Calculations on an O atom (bonded to 3 In and 1 Ga; 3.53 Å from the defect) at an O vacancy (charge +2; the missing O was bonded to 3 In and 1 Ga; nearest metals Ga at 1.6 Å, In at 2.1 Å, In at 2.5 Å, In at 2.8 Å and In at 3.3 Å) in amorphous In-Ga-Zn-O (In:Ga:Zn = 4:1:1) with LAK on r²SCAN geometries (remark: such values missed their lab check; a learned potential made the glass; the sign means little, as η is near 1) yield an oxygen-17 quadrupolar coupling C_Q of -1.39 MHz.